SiC [P6₃mc, No. 186], N_Si at the C core of the vacancy-type Frank partial, 4H polytype, b = 1/4[0001], u = ⟨11-20⟩, stacking-fault plane (0001), lowest-energy core model found, linear defect density 1 per 12.3 Å by HSE06 on r2SCAN geometries (remark: the same calculation in r2SCAN missed its lab check in Si; the clean core has a lower form, which was corrected for) => binding energy to the dislocation (positive if they attract, charge +1) 3.81 eV, binding energy to the dislocation (positive if they attract, charge 0) 4.03 eV, binding energy to the dislocation (positive if they attract, charge -1) 3.82 eV
GaSb [F4̄3m, No. 216], Sb-site O at the 90° Ga-core Shockley partial, Burgers vector 1/6⟨112⟩, line along ⟨110⟩, glide plane (111), core structure: glide set, with the double-period reconstruction, one defect per 17.3 Å of line by HSE06 on r2SCAN geometries (remark: the same calculation in r2SCAN missed its lab check in Si; includes the potential of a charged line, which depends on the cell; an electronic state is unsure) => binding energy to the dislocation (positive if they attract, Fermi level 0.1 eV above the valence band) 1.17 eV, binding energy to the dislocation (positive if they attract, Fermi level 0.68 eV above the valence band) 1.03 eV
GaAs [F4̄3m, No. 216], Bi_As at the Ga core of the vacancy-type Frank partial, Burgers vector b = 1/3⟨111⟩, dislocation line ∥ ⟨110⟩, stacking fault plane (111), most stable core found, defect spacing along the line 16.0 Å by r2SCAN meta-GGA (remark: this method missed its lab check in Si) => binding energy to the dislocation (positive if they attract, Fermi level 0.09 eV above the valence band) 0.74 eV, binding energy to the dislocation (positive if they attract, Fermi level 0.85 eV above the valence band) 0.74 eV
AlAs [F4̄3m, No. 216], Al-site Si at the 90° As-core Shockley partial, Burgers vector 1/6⟨112⟩, line along ⟨110⟩, glide plane (111), core structure: glide set, with the double-period reconstruction, one defect per 16.1 Å of line by dielectric-dependent r2SCAN hybrid on r2SCAN geometries (remark: the same calculation in r2SCAN missed its lab check in Si; only the best place tried, as it's hardly bound or is repelled; includes the potential of a charged line, which depends on the cell) => binding energy to the dislocation (positive if they attract, charge +1) 0.01 eV
Si [Fd3̄m, No. 227], interstitial K in the core of the full 60° dislocation, Burgers vector 1/2⟨110⟩, line along ⟨110⟩, glide plane (111), core structure: glide set, with a 5/7 ring and its core atoms paired along the line, one defect per 15.4 Å of line by HSE06 on r2SCAN geometries (remark: the same calculation in r2SCAN missed its lab check) => binding energy to the dislocation (positive if they attract, charge +1) 4.37 eV
GaN [P63mc], Cd on Ga's site at the threading edge (a-type) dislocation, Burgers vector 1/3⟨11-20⟩, line along [0001], glide plane (1-100), core structure: 5/7 ring, one defect per 10.4 Å of line by dielectric-dependent r2SCAN hybrid on r2SCAN geometries (remark: the same calculation in r2SCAN missed its lab check in Si) => binding energy to the dislocation (positive if they attract, Fermi level 51% of the way up the gap, charge 0 at the core and -1 in the bulk) 1.62 eV